Calculated properties

Compound  Space group  Case  Functional  Remark  Result
RuAl2Co  Fm-3m  (110) surface, 4.1 Å film  MACE-MPA-0 (machine-learned potential)  -  surface energy 2.16 J/m2
SnSi4  No. 160  aluminum incorporated on the silicon sublattice (site 8 of 8), site fraction 1/32  GGA-PBEsol  -  lattice constant a 3.990 Å; lattice constant c 49.45 Å; mean distance from the doped site to its 4 nearest neighbours 2.439 Å; change in volume per atom 0.425 %
TaNbAs2O10  P4mm  -  GGA-PBE  -  bulk modulus 99 GPa
Sb2S3  -  freestanding sheet  HSE06@PBE  -  ionization energy 5.87 eV
MgCoGeO4  Imma  -  GGA-PBEsol  -  lattice constant a 5.870 Å; lattice constant b 5.880 Å; lattice constant c 8.334 Å
beta1-Ni3Si  -  cobalt incorporated on the nickel sublattice, site fraction 1/24  GGA-PBEsol  doubtful  density of states within about 0.4 eV of the Fermi level 0.558 states/eV per atom
TiS  P-6m2  (11-20) surface, 8.1 Å film  r²SCAN  doubtful: it includes the strain energy of another functional's geometry  surface energy 1.82 J/m2
Ta10Ge3Si3  No. 42  neutral germanium vacancy defect (next to 1 Si and 8 Ta), supercell size: 32 atoms  revTPSS  -  density of states within about 0.4 eV of the Fermi level 0.365 states/eV per atom